formula; symmetry; method; result
YMg4Ga2; P42/mnm; r2SCAN meta-GGA; "yttrium 4d density of states at the Fermi energy per eV per yttrium atom 1.00; gallium 4s density of states at the Fermi energy per eV per gallium atom 0.038; gallium 4p density of states at the Fermi energy per eV per gallium atom 0.54"
LaCrAsO; P4/nmm; r2SCAN meta-GGA; "lanthanum 5d density of states at the Fermi energy per eV per lanthanum atom 0.094; lanthanum 4f density of states at the Fermi energy per eV per lanthanum atom 0.034; chromium 3d density of states at the Fermi energy per eV per chromium atom 1.19; arsenic 4s density of states at the Fermi energy per eV per arsenic atom 0.015; arsenic 4p density of states at the Fermi energy per eV per arsenic atom 0.58; oxygen 2p density of states at the Fermi energy per eV per oxygen atom 0.030"
Cs2KTe3; Cmcm; r²SCAN+rVV10; "tellurium 5s density of states at the Fermi energy per eV per tellurium atom 0.007; tellurium 5p density of states at the Fermi energy per eV per tellurium atom 0.60"
Sr2Mg4Sn3Ge; P-4m2; r2SCAN meta-GGA; "strontium 4d density of states at the Fermi energy per eV per strontium atom 0.15; tin 5s density of states at the Fermi energy per eV per tin atom 0.022; tin 5p density of states at the Fermi energy per eV per tin atom 0.47; germanium 4s density of states at the Fermi energy per eV per germanium atom 0.063; germanium 4p density of states at the Fermi energy per eV per germanium atom 0.45"
V2Ni5Rh2; P-1; r2SCAN meta-GGA; "vanadium 3d density of states at the Fermi energy per eV per vanadium atom 1.08; nickel 3d density of states at the Fermi energy per eV per nickel atom 0.81; rhodium 4d density of states at the Fermi energy per eV per rhodium atom 0.62"
NbNiPd; Cmcm; r2SCAN meta-GGA; "niobium 4d density of states at the Fermi energy per eV per niobium atom 0.81; nickel 3d density of states at the Fermi energy per eV per nickel atom 0.43; palladium 4d density of states at the Fermi energy per eV per palladium atom 0.21"
Bi2HgNpO8; Cmmm; r2SCAN meta-GGA; "bismuth 6s density of states at the Fermi energy per eV per bismuth atom 0.16; bismuth 6p density of states at the Fermi energy per eV per bismuth atom 0.012; mercury 5d density of states at the Fermi energy per eV per mercury atom 0.022; neptunium 6d density of states at the Fermi energy per eV per neptunium atom 0.018; neptunium 5f density of states at the Fermi energy per eV per neptunium atom 0.29; oxygen 2p density of states at the Fermi energy per eV per oxygen atom 0.12"
Pd15AuBi4; P4/mmm; r2SCAN meta-GGA; "palladium 4d density of states at the Fermi energy per eV per palladium atom 0.23; gold 5d density of states at the Fermi energy per eV per gold atom 0.099; bismuth 6s density of states at the Fermi energy per eV per bismuth atom 0.030; bismuth 6p density of states at the Fermi energy per eV per bismuth atom 0.39"
CaMg2Ga2; I4/mmm; r2SCAN meta-GGA; "calcium 3d density of states at the Fermi energy per eV per calcium atom 0.42; gallium 4s density of states at the Fermi energy per eV per gallium atom 0.027; gallium 4p density of states at the Fermi energy per eV per gallium atom 0.82"
LaCo2Si4; Pnma; r2SCAN meta-GGA; "lanthanum 5d density of states at the Fermi energy per eV per lanthanum atom 0.32; lanthanum 4f density of states at the Fermi energy per eV per lanthanum atom 0.076; cobalt 3d density of states at the Fermi energy per eV per cobalt atom 0.50; silicon 3p density of states at the Fermi energy per eV per silicon atom 0.14"
Hf6SnSb2; P-62m; r2SCAN meta-GGA; "hafnium 5d density of states at the Fermi energy per eV per hafnium atom 0.37; tin 5s density of states at the Fermi energy per eV per tin atom 0.006; tin 5p density of states at the Fermi energy per eV per tin atom 0.039; antimony 5s density of states at the Fermi energy per eV per antimony atom 0.003; antimony 5p density of states at the Fermi energy per eV per antimony atom 0.047"
La4Au9Al13; P-6m2; r2SCAN meta-GGA; "lanthanum 5d density of states at the Fermi energy per eV per lanthanum atom 0.72; lanthanum 4f density of states at the Fermi energy per eV per lanthanum atom 0.10; gold 5d density of states at the Fermi energy per eV per gold atom 0.086; aluminum 3p density of states at the Fermi energy per eV per aluminum atom 0.31"
Zr3Pd12Ag; P4/mmm; r2SCAN meta-GGA; "zirconium 4d density of states at the Fermi energy per eV per zirconium atom 0.27; palladium 4d density of states at the Fermi energy per eV per palladium atom 0.18; silver 4d density of states at the Fermi energy per eV per silver atom 0.11"
Hf5Co4Zn; P4/mmm; r2SCAN meta-GGA; "hafnium 5d density of states at the Fermi energy per eV per hafnium atom 0.51; cobalt 3d density of states at the Fermi energy per eV per cobalt atom 0.16; zinc 3d density of states at the Fermi energy per eV per zinc atom 0.013"
Sr3ScHf2O9; P-3m1; r2SCAN meta-GGA; "strontium 4d density of states at the Fermi energy per eV per strontium atom 0.029; scandium 3d density of states at the Fermi energy per eV per scandium atom 0.006; hafnium 5d density of states at the Fermi energy per eV per hafnium atom 0.005; oxygen 2p density of states at the Fermi energy per eV per oxygen atom 0.52"
Mg5Zn2; C2/c; r2SCAN meta-GGA; zinc 3d density of states at the Fermi energy per eV per zinc atom 0.004
Ge2Sb2Te5; Cm; r²SCAN+rVV10; "germanium 4s density of states at the Fermi energy per eV per germanium atom 0.015; germanium 4p density of states at the Fermi energy per eV per germanium atom 0.008; antimony 5s density of states at the Fermi energy per eV per antimony atom 0.006; antimony 5p density of states at the Fermi energy per eV per antimony atom 0.026; tellurium 5s density of states at the Fermi energy per eV per tellurium atom 0.002; tellurium 5p density of states at the Fermi energy per eV per tellurium atom 0.028"
Sr2Mg4Ag3Zn; P-4m2; r2SCAN meta-GGA; "strontium 4d density of states at the Fermi energy per eV per strontium atom 0.85; silver 4d density of states at the Fermi energy per eV per silver atom 0.027; zinc 3d density of states at the Fermi energy per eV per zinc atom 0.004"
CaRhGa6; P4/mmm; r2SCAN meta-GGA; "calcium 3d density of states at the Fermi energy per eV per calcium atom 0.25; rhodium 4d density of states at the Fermi energy per eV per rhodium atom 0.31; gallium 4s density of states at the Fermi energy per eV per gallium atom 0.037; gallium 4p density of states at the Fermi energy per eV per gallium atom 0.25"
Mg3Pd3Sn; Cmmm; r2SCAN meta-GGA; "palladium 4d density of states at the Fermi energy per eV per palladium atom 0.19; tin 5s density of states at the Fermi energy per eV per tin atom 0.060; tin 5p density of states at the Fermi energy per eV per tin atom 0.61"
Ba2Rh6SnAs; R-3; r2SCAN meta-GGA; "barium 5d density of states at the Fermi energy per eV per barium atom 0.24; rhodium 4d density of states at the Fermi energy per eV per rhodium atom 1.34; tin 5s density of states at the Fermi energy per eV per tin atom 0.068; tin 5p density of states at the Fermi energy per eV per tin atom 0.24; arsenic 4s density of states at the Fermi energy per eV per arsenic atom 0.016; arsenic 4p density of states at the Fermi energy per eV per arsenic atom 0.43"
Ti2Ni2Pd2InAl; P-4m2; r2SCAN meta-GGA; "titanium 3d density of states at the Fermi energy per eV per titanium atom 1.41; nickel 3d density of states at the Fermi energy per eV per nickel atom 0.81; palladium 4d density of states at the Fermi energy per eV per palladium atom 0.33; indium 5s density of states at the Fermi energy per eV per indium atom 0.022; indium 5p density of states at the Fermi energy per eV per indium atom 0.35; aluminum 3p density of states at the Fermi energy per eV per aluminum atom 0.40"
La4CoCu; P21/m; r2SCAN meta-GGA; "lanthanum 5d density of states at the Fermi energy per eV per lanthanum atom 1.05; lanthanum 4f density of states at the Fermi energy per eV per lanthanum atom 0.10; cobalt 3d density of states at the Fermi energy per eV per cobalt atom 0.55; copper 3d density of states at the Fermi energy per eV per copper atom 0.071"
SrIn4; I4/mmm; r2SCAN meta-GGA; "strontium 4d density of states at the Fermi energy per eV per strontium atom 0.14; indium 5s density of states at the Fermi energy per eV per indium atom 0.035; indium 5p density of states at the Fermi energy per eV per indium atom 0.15"
La3Ag2Ga9; Immm; r2SCAN meta-GGA; "lanthanum 5d density of states at the Fermi energy per eV per lanthanum atom 0.60; lanthanum 4f density of states at the Fermi energy per eV per lanthanum atom 0.097; silver 4d density of states at the Fermi energy per eV per silver atom 0.067; gallium 4s density of states at the Fermi energy per eV per gallium atom 0.058; gallium 4p density of states at the Fermi energy per eV per gallium atom 0.20"
YPdSn3; Cmmm; r2SCAN meta-GGA; "yttrium 4d density of states at the Fermi energy per eV per yttrium atom 0.54; palladium 4d density of states at the Fermi energy per eV per palladium atom 0.12; tin 5s density of states at the Fermi energy per eV per tin atom 0.036; tin 5p density of states at the Fermi energy per eV per tin atom 0.17"
V2Os2Al; I4/mmm; r2SCAN meta-GGA; "vanadium 3d density of states at the Fermi energy per eV per vanadium atom 0.34; osmium 5d density of states at the Fermi energy per eV per osmium atom 0.23; aluminum 3p density of states at the Fermi energy per eV per aluminum atom 0.049"
PdAuO2; C2/m; r2SCAN meta-GGA; "palladium 4d density of states at the Fermi energy per eV per palladium atom 0.14; gold 5d density of states at the Fermi energy per eV per gold atom 0.086; oxygen 2p density of states at the Fermi energy per eV per oxygen atom 0.058"
Tl3MnSc3S8; R-3m; r2SCAN meta-GGA; "thallium 6s density of states at the Fermi energy per eV per thallium atom 0.006; thallium 6p density of states at the Fermi energy per eV per thallium atom 0.008; manganese 3d density of states at the Fermi energy per eV per manganese atom 0.095; scandium 3d density of states at the Fermi energy per eV per scandium atom 0.006; sulfur 3p density of states at the Fermi energy per eV per sulfur atom 0.026"
hexagonal Mn3Ge; -; r2SCAN meta-GGA; "manganese 3d density of states at the Fermi energy per eV per manganese atom 0.63; germanium 4s density of states at the Fermi energy per eV per germanium atom 0.021; germanium 4p density of states at the Fermi energy per eV per germanium atom 0.20"
Hf4ZnGaC2; P-6m2; r2SCAN meta-GGA; "hafnium 5d density of states at the Fermi energy per eV per hafnium atom 0.55; zinc 3d density of states at the Fermi energy per eV per zinc atom 0.015; gallium 4s density of states at the Fermi energy per eV per gallium atom 0.021; gallium 4p density of states at the Fermi energy per eV per gallium atom 0.19; carbon 2p density of states at the Fermi energy per eV per carbon atom 0.076"
ScTi2; Cmcm; r2SCAN meta-GGA; "scandium 3d density of states at the Fermi energy per eV per scandium atom 0.39; titanium 3d density of states at the Fermi energy per eV per titanium atom 0.29"